Simulation summary

Crystal & Space group & Theory & Calculated smallest direct gap [eV] \\
\hline
SiTe & Cmc2$_1$ & rev-vdW-DF2 & 0.307 \\